{"compound": "a-SiO2 with an OH site density of 4.1 sites/nm²", "system": "tricarbonyl(trimethylenemethane)ruthenium adsorbed on a full inhibitor layer of HCOOH (bound by HCOOH + OH* → CHO2* + H2O; 4.1 per nm²), surface cell area 1.45 nm²", "method": "transition-state theory on ωB97M-V//r2SCAN+rVV10", "remark": "not checked against measurements; one patch of a glass that a learned potential made; the slab has a lower form; with estimated vibrations", "log10 of the molecular desorption rate constant in s⁻¹ at 150 °C": 12.1}
{"compound": "bare Ru(0001)", "system": "tetrakis(ethylmethylamido)hafnium adsorbed on a full inhibitor layer of ethanol (bound by EtOH → C2H5O* + ½ H2; 5.7 per nm²), less one molecule per cell,, 1.57 nm² cell", "method": "transition-state theory on optB88-vdW//r2SCAN+rVV10", "remark": "not checked against measurements; with estimated vibrations", "log10 of the molecular desorption rate constant in s⁻¹ at 150 °C": 10.1, "log10 of the molecular desorption rate constant in s⁻¹ at 250 °C": 12.1}
{"compound": "hydroxylated monoclinic ZrO2(-111), with 4.5 bridging OH per nm²", "system": "H2 adsorbed on a full inhibitor layer of butylphosphonic acid (bound by BuPO3H2 + OH* → PC4H10O3* + H2O; 4.5 per nm²), 1.33 nm² cell", "method": "transition-state theory on ωB97M-V//r2SCAN+rVV10", "remark": "r2SCAN+rVV10 missed its lab check on layers' densities and losses; the reference surface relaxed to a lower form", "log10 of the molecular desorption rate constant in s⁻¹ at 150 °C": 11.7, "log10 of the molecular desorption rate constant in s⁻¹ at 250 °C": 11.7, "log10 of the molecular desorption rate constant in s⁻¹ at 350 °C": 11.7, "log10 of the molecular desorption rate constant in s⁻¹ at 450 °C": 11.6}
{"compound": "clean Mo(110) surface", "system": "bis(cyclopentadienyl)dihydridomolybdenum adsorbed on a full inhibitor layer of acetylacetone (enol) (bound by Hacac → C5H7O2* + ½ H2; 3.3 per nm²), surface cell area 1.54 nm²", "method": "transition-state theory on rev-vdW-DF2//r2SCAN+rVV10", "remark": "not checked against measurements; with estimated vibrations", "log10 of the molecular desorption rate constant in s⁻¹ at 150 °C": 12.1}
{"compound": "β-Si3N4(0001) with 6.0 OH and 6.0 NH per nm², carrying the product of O-H* + Ru(tmm)(CO)3 → O-Ru(CO)3(tmm·H)*", "system": "H2 adsorbed, 1.50 nm² cell", "method": "transition-state theory on ωB97M-V//r2SCAN+rVV10", "remark": "not checked against measurements; the slab has a lower form", "log10 of the molecular desorption rate constant in s⁻¹ at 150 °C": 12.7, "log10 of the molecular desorption rate constant in s⁻¹ at 250 °C": 12.7, "log10 of the molecular desorption rate constant in s⁻¹ at 350 °C": 12.7, "log10 of the molecular desorption rate constant in s⁻¹ at 450 °C": 12.7}
{"compound": "dimerized Si(100)-(2×1) surface saturated with one H atom per dimer atom", "system": "PCl3 adsorbed, surface cell area 1.18 nm²", "method": "transition-state theory on HSE06-D3(BJ)//r2SCAN+rVV10", "remark": "not checked against measurements", "log10 of the molecular desorption rate constant in s⁻¹ at 150 °C": 11.6, "log10 of the molecular desorption rate constant in s⁻¹ at 250 °C": 12.4, "log10 of the molecular desorption rate constant in s⁻¹ at 350 °C": 12.9}
{"compound": "clean W(110) surface", "system": "methoxo(methyl)bis(methylcyclopentadienyl)hafnium adsorbed on a full inhibitor layer of butylphosphonic acid (bound by BuPO3H2 → PC4H10O3* + ½ H2; 5.4 per nm²), less one molecule per cell,, surface cell area 1.48 nm²", "method": "transition-state theory on r2SCAN+rVV10", "remark": "not checked against measurements; the reference layer relaxed to a lower form; with estimated vibrations", "log10 of the molecular desorption rate constant in s⁻¹ at 150 °C": 12.4}
{"compound": "a-Si2N2O with NH2, OH and NH surface densities of 1.7, 3.4 and 3.4 nm⁻²", "system": "MoO2Cl2 adsorbed on a full inhibitor layer of (dimethylamino)trimethylsilane (bound by SiMe3(NMe2) + H* → SiC3H9* + C2H7N; 2.5 per nm²), surface cell area 1.18 nm²", "method": "transition-state theory on HSE06-D3(BJ)//r2SCAN+rVV10", "remark": "not checked against measurements; one patch of a glass that a learned potential made; the slab has a lower form; with estimated vibrations", "log10 of the molecular desorption rate constant in s⁻¹ at 250 °C": 12.4}
{"compound": "a-Al2O3 with an OH site density of 7.2 sites/nm²", "system": "bis(tert-butylimido)bis(dimethylamido)molybdenum adsorbed on a full inhibitor layer of butylphosphonic acid (bound by BuPO3H2 + OH* → PC4H10O3* + H2O; 5.4 per nm²), less one molecule per cell,, surface cell area 1.11 nm²", "method": "transition-state theory on rev-vdW-DF2//r2SCAN+rVV10", "remark": "not checked against measurements; crowded by its periodic images; one patch of a glass that a learned potential made; the reference layer relaxed to a lower form; the slab has a lower form; with estimated vibrations", "log10 of the molecular desorption rate constant in s⁻¹ at 150 °C": 11.8}
{"compound": "clean Cu(111) surface", "system": "bis(ethylcyclopentadienyl)ruthenium adsorbed on a full inhibitor layer of hexanethiol (bound by HexSH → C6H13S* + ½ H2; 6.1 per nm²), surface cell area 1.48 nm²", "method": "transition-state theory on optB88-vdW//r2SCAN+rVV10", "remark": "not checked against measurements; with estimated vibrations", "log10 of the molecular desorption rate constant in s⁻¹ at 150 °C": 12.7}
{"compound": "a-HfO2 with an OH site density of 6.7 sites/nm²", "system": "(cyclopentadienyl)tris(dimethylamido)hafnium adsorbed on a full inhibitor layer of isopropanol (bound by iPrOH + OH* → C3H7O* + H2O; 5.0 per nm²), less one molecule per cell,, surface cell area 1.19 nm²", "method": "transition-state theory on r2SCAN+rVV10", "remark": "not checked against measurements; one patch of a glass that a learned potential made; with estimated vibrations", "log10 of the molecular desorption rate constant in s⁻¹ at 150 °C": 12.2}
{"compound": "clean C54-TiSi2(001) surface", "system": "tricarbonyl(trimethylenemethane)ruthenium adsorbed on a full inhibitor layer of 3-hexyne (bound by hexyne → C6H9* + H*; 2.6 per nm²), surface cell area 1.57 nm²", "method": "transition-state theory on optB88-vdW//r2SCAN+rVV10", "remark": "not checked against measurements; the slab has a lower form; with estimated vibrations", "log10 of the molecular desorption rate constant in s⁻¹ at 150 °C": 11.2, "log10 of the molecular desorption rate constant in s⁻¹ at 250 °C": 12.5}
{"compound": "bare TiN(100)", "system": "tricarbonyl(2,3-dimethylbutadiene)ruthenium adsorbed on a full inhibitor layer of trimethoxy(propyl)silane (bound by Si(nPr)(OMe)3 → SiC5H13O2* + CH3O*; 1.7 per nm²), 1.78 nm² cell", "method": "transition-state theory on r2SCAN+rVV10", "remark": "not checked against measurements; its electronic state is in doubt; with estimated vibrations", "log10 of the molecular desorption rate constant in s⁻¹ at 150 °C": 12.8}
{"compound": "a-InGaZnO4 with an OH site density of 6.9 sites/nm²", "system": "tetrakis(dimethylamido)hafnium adsorbed on a full inhibitor layer of aniline (bound by aniline + OH* → C6H6N* + H2O; 4.3 per nm²), surface cell area 1.16 nm²", "method": "transition-state theory on rev-vdW-DF2//r2SCAN+rVV10", "remark": "not checked against measurements; one patch of a glass that a learned potential made; the slab has a lower form; with estimated vibrations", "log10 of the molecular desorption rate constant in s⁻¹ at 150 °C": 12.1}